Computed values

amorphous Ta₂O₅ with 4.7×10¹⁴ OH/cm², reaction MoCl5 → MoCl4* + Cl* at a full inhibitor layer of aniline (bound by aniline + OH* → C6H6N* + H2O; 3.9 per nm²), less one molecule per cell,, 1.27 nm² cell | rev-vdW-DF2//r2SCAN+rVV10 (remark: not checked against measurements; an unconfirmed saddle; one patch of a glass that a learned potential made; the adsorbed precursor is ionized, so this holds only at about one per cell; the slab has a lower form) | activation energy Ea referenced to the adsorbed state 0.74 eV